MnGaSe3 (space group Pnma), (001) surface, ending in Se over Se and Mn
functional: r2SCAN meta-GGA
surface energy: 0.07 J/m^2